Calculated properties

We ran PBEsol on Mg2ZnO3 [#12] (-3% biaxial strain in (010), no Poisson relaxation) and found that its me* is 0.31 m_0.
We ran PBE on NaBiSSe [#109] ((110) biaxial strain, ε = -0.5%) and found that its ε⊥ (normal to the (110) plane) is 0.358 %.
When Sr2TiRuO6 [#123] is calculated with MACE-MPA-0 (machine-learned potential), the atomic volume is 12.5 Å³ per atom.
We ran PBEsol on Cs2PbO3 [Cmcm] and found that its Hill shear modulus is 10.12 GPa, its VRH-averaged elastic modulus E is 28.08 GPa, its νH is 0.387, its polycrystalline longitudinal sound velocity is 2.899 km s⁻¹ and its shear sound speed (polycrystalline) is 1.245 km s⁻¹.